DFT results

[r²SCAN shifted to the HSE06 gap] Co4CuGaS8 in F-43m: α_direct at λ = 589 nm = 0.00 per μm, ideal solar cell efficiency for a 0.5 μm thick absorber with direct absorption only = 9.9 %
[r²SCAN+U] CuO8P2Te in P21/m: maximum spin moment within an atomic sphere = 0.74 μB
[r²SCAN+rVV10] Au2BiSbSr in P21/m: ratio of absorption cross-section to particle volume for a small sphere suspended in water at wavelengths of 400 to 700 nm = 13 μm²/μm³, ratio of absorption cross-section to particle volume for a small sphere suspended in water at wavelengths of 700 to 1350 nm = 6.3 μm²/μm³
[r2SCAN] BeH6IrK in P312: enthalpy of formation = -0.29 eV/atom